Crystal & Space group & Functional & Bulk modulus [GPa] & experiment \\
\hline
Nb2V2C3 & C2/m & r2SCAN & 235 & - \\
titanium gallium nitride Ti$_4$GaN$_2$ & No. 63 & r2SCAN & 195 & - \\
ZnLi$_2$GeO$_4$ & No. 7 & r2SCAN & 91 & - \\
Mg2C & Fm-3m & r2SCAN & 98 & bulk modulus 87 GPa (cubic) \\
Ba2SnIrO6 & Fm-3m & r2SCAN & 173 & - \\
LaGaSe2 & Pm & r2SCAN & 62 & - \\
intermetallic Li$_3$CaGa$_2$ & No. 63 & r2SCAN & 30 & - \\
niobium boride Nb$_2$B$_3$ & No. 63 & r2SCAN & 288 & - \\